When cyclo[C(CHCH3)CHCHCHCHCH]* + * → cyclo[C(CHCH2)CHCHCHCHCH]* + H* over Mo(321) is calculated with RPBE//rev-vdW-DF2, the barrier height from the adsorbed reactant to the transition state is 0.41 eV.

When RhAl(110), Al/Rh-terminated: CCCC* → 2 C2* is calculated with RPBE//rev-vdW-DF2, the barrier height from the adsorbed reactant to the transition state is 1.33 eV.

When the dissociation of adsorbed CHCCH into adsorbed CHCC and H on the Co/Si-terminated CoSi2(110) surface is calculated with rev-vdW-DF2 (remark: this method missed its lab check), the barrier height from the adsorbed reactant to the transition state is 0.76 eV.

When the reaction HfCl4* → HfCl3* + Cl* on Hf/N-terminated HfN(100) is calculated with RPBE//rev-vdW-DF2 (remark: the program warned about an electronic state), the barrier height from the adsorbed reactant to the transition state is 1.16 eV and the TS energy vs. gas-phase reactant is -1.41 eV.

When the reaction CHOH* → CH* + OH* on Ni/Si-terminated NiSi(111) is calculated with r2SCAN+rVV10//rev-vdW-DF2 (remark: the same calculation in rev-vdW-DF2 missed its lab check), the barrier height from the adsorbed reactant to the transition state is 0.09 eV.

When the reaction Ru(C2H5)(CO)2* → Ru(C2H5)(CO)* + CO* on Ru(0001) is calculated with rev-vdW-DF2 (remark: this method missed its lab check), the barrier height from the adsorbed reactant to the transition state is 0.18 eV.

We ran optB88-vdW//rev-vdW-DF2 on the surface reaction CH2CHC(O)CHCHCHC_ads → CH2CHC(O)CHCCHC_ads + H_ads on single-crystal Rh(111) (remark: the same calculation in rev-vdW-DF2 missed its lab check) and found that its barrier height from the adsorbed reactant to the transition state is 0.71 eV.

When the elementary step Al(CH3CH(CH3)O)(C2H5)2* → Al(C2H5)2* + CH3CH(CH3)O* over γ-TiAl(110) with Al termination is calculated with optB88-vdW//rev-vdW-DF2 (remark: the same calculation in rev-vdW-DF2 missed its lab check; a reactant or product has no intact minimum), the barrier height from the adsorbed reactant to the transition state is 0.80 eV and the TS energy vs. gas-phase reactant is -1.30 eV.

When the reaction MoCp2* → Mo(cyclo[CCHCHCHCH])(Cp)* + H* on Si-terminated Mo3Si(110) is calculated with optB88-vdW//rev-vdW-DF2 (remark: the same calculation in rev-vdW-DF2 missed its lab check), the barrier height from the adsorbed reactant to the transition state is 0.37 eV.

We ran r2SCAN+rVV10//rev-vdW-DF2 on the surface reaction Al(CH3CH(CH2)CH3)2F(ads) → Al(CH3CH(CH2)CH3)F(ads) + CH3CH(CH2)CH3(ads) on NiAl(110) with mixed Al/Ni termination (remark: the same calculation in rev-vdW-DF2 missed its lab check) and found that its barrier height from the adsorbed reactant to the transition state is 0.30 eV and its TS energy vs. gas-phase reactant is -1.62 eV.

When the reaction HI* → H* + I* on Mo/N-terminated β-Mo2N(001) is calculated with rev-vdW-DF2 (remark: this method missed its lab check), the barrier height from the adsorbed reactant to the transition state is 0.13 eV and the TS energy vs. gas-phase reactant is -0.69 eV.

When the reaction SiCl2CH3* → SiClCH3* + Cl* on Si-terminated ZrSi2(021) (axes c < a < b) is calculated with rev-vdW-DF2 (remark: this method missed its lab check; the barrier may be too low, as DFT didn't follow the whole path), the barrier height from the adsorbed reactant to the transition state is 0.40 eV.